{"formula": "amorphous phase of Ru54Al36C10", "case": "melt-quench model", "xc": "PBEsol", "remark": "a learned potential made the glass", "shortest C–C distance [angstrom]": 2.73, "shortest d(C–Al) [angstrom]": 2.04, "shortest d(C–Ru) [angstrom]": 1.89, "shortest Al–Al distance [angstrom]": 2.47, "shortest d(Al–Ru) [angstrom]": 2.37, "shortest Ru–Ru distance [angstrom]": 2.39}